Calculated properties

DFT (PBEsol) run on NaIH6 in R-3m finished: static dielectric constant = 11.7
DFT (r2SCAN) run on TiGeO4 in P-421m finished: density = 5.175 g/cm³, mean distance to the nearest neighbour = 1.899 Å, lattice constant a = 4.491 Å, lattice constant c = 5.870 Å, mean distance from the Ti site to its 6 nearest neighbours = 1.955 Å
DFT (LDA) run on Zr-Fe-Zn compound Zr2FeZn in P4/mmm finished: density of states within about 0.2 eV of the Fermi level = 0.711 states/eV per atom, mean Fermi velocity = 3.160 10⁵ m/s, spin polarisation near the Fermi level = 13.30 %, largest spin moment on one atom = 0.956 μB
evGW0@r²SCAN run on In3GaP3As in Amm2, +3% biaxial strain in the (001) plane, other dimensions held finished: calculated band gap = 0.83 eV
HSE06+D3(BJ) run on Si3GeS6Se2 in P1 finished: calculated band gap = 2.93 eV
r²SCAN+rVV10 run on Mo-Co-Pt-Ni compound Mo2Co2PtNi in P4/mmm, same cell size and shape as Fe2Co2PtNi finished: density of states within about 0.2 eV of the Fermi level = 0.960 states/eV per atom
LAK run on Mo-Cu-Ni compound MoCuNi2 in I4/mmm finished: formation energy = 0.20 eV per atom
PET-OMat-S (machine-learned potential) run on MoB2 (molybdenum diboride) in P63/mmc finished: lowest optical phonon at the zone centre (negative if imaginary) = 116.8 cm⁻¹
r²SCAN+D3(BJ) run on Ge2S3Te in Pm finished: mean distance from the Ge site to its first shell of neighbours = 2.453 Å
DFT (r2SCAN) run on B5N2P2As in I-4m2 (remark: without LO-TO splitting) finished: highest zone-center phonon frequency = 941 cm⁻¹
DFT (PBEsol) run on tantalum zirconium titanium nitride Ta2ZrTiN4 in P3m1 finished: lowest optical phonon at the zone centre (negative if imaginary) = 85.99 cm⁻¹, resistivity from phonons at 300 K (in the basal plane) = 55.49 μΩ cm, resistivity from phonons at 300 K (along c) = 34.37 μΩ cm, electron-phonon coupling constant λ = 0.688, electrons' mean free path at 300 K = 4.043 nm
r²SCAN+D3(BJ) run on CaOCl in C2/m finished: volume = 19.2 Å³ per atom